First-principles data

[r2SCAN+D3(BJ)] TiBrCl in Cm (remark: doubtful): m_e* = 1.14 mₑ